{"compound": "Ba2HfPbO6", "space_group": "P4/mmm, No. 123", "method": "AM05", "remark": "doubtful: the gap is so narrow that the bands may be inverted", "me* [m_0]": 0.16}
{"compound": "ZrBr4", "space_group": "P2/c, No. 13", "method": "PET-OMat-S+D3(BJ) (machine-learned potential)", "cell volume per atom [A^3/atom]": 32.4}